First-principles data

r2SCAN+rVV10 predicts that KZnSb in P6_3/mmc, no. 194 has a ρ of 4.12 g cm⁻³, a formation energy with respect to competing phases of -99 meV per atom and a cohesion energy of 2.30 eV/atom.
DFT-r2SCAN gives ThCoC2 in Amm2, no. 38 a ρ of 9.96 g cm⁻³, a formation energy with respect to competing phases of -35 meV per atom, a cohesion energy of 6.80 eV/atom and a Fermi-level density of states of 0.48 per eV per atom.
r2SCAN+rVV10 predicts that Ba2Pb2Ti3O10 in C2, no. 5 has a ρ of 7.21 g cm⁻³, a formation energy with respect to competing phases of 22 meV per atom and a cohesion energy of 6.12 eV/atom.
DFT-r2SCAN predicts that CrVO4-type InPO4 in Cmcm, no. 63 has a ρ of 4.78 g cm⁻³ and a cohesion energy of 5.11 eV/atom. Measurements on it find a density of 4.9 g/cm³.
DFT-r2SCAN gives VRhAs in P-62m, no. 189 a ρ of 8.60 g cm⁻³, a formation energy with respect to competing phases of 32 meV per atom, a cohesion energy of 4.91 eV/atom and a Fermi-level density of states of 0.15 per eV per atom.
DFT-r2SCAN predicts that K2CdP2O7 in P-42_1m, no. 113 has a ρ of 3.17 g cm⁻³, a formation energy with respect to competing phases of 19 meV per atom and a cohesion energy of 4.77 eV/atom.
r2SCAN+rVV10 predicts that PoOCl2 in P21/m has a ρ of 4.97 g cm⁻³, a formation energy with respect to competing phases of -40 meV per atom and a cohesion energy of 3.03 eV/atom.
r2SCAN+rVV10 gives HgZnO2 in R-3m, no. 166 a ρ of 9.34 g cm⁻³, a formation energy with respect to competing phases of 49 meV per atom and a cohesion energy of 3.04 eV/atom.
r2SCAN+rVV10 predicts that CuHgIO6 in C2/m, no. 12 has a ρ of 6.18 g cm⁻³, a formation energy with respect to competing phases of 101 meV per atom and a cohesion energy of 2.94 eV/atom.
r2SCAN+rVV10 predicts that Rb2SeCl6 in Fm-3m, no. 225 has a ρ of 3.15 g cm⁻³, a formation energy with respect to competing phases of -103 meV per atom and a cohesion energy of 2.77 eV/atom. Experimentally, it has a density of 3.07 g/cm³ (cubic I1_1).
DFT-r2SCAN gives Tb2ThAl6 in P6/mmm, no. 191 a ρ of 6.07 g cm⁻³, a formation energy with respect to competing phases of 30 meV per atom and a Fermi-level density of states of 0.32 per eV per atom.
DFT-PBE predicts that BaLa4InN4 in Cmmm has a ρ of 6.29 g cm⁻³, a formation energy with respect to competing phases of 117 meV per atom, a cohesion energy of 5.23 eV/atom and a Fermi-level density of states of 0.57 per eV per atom.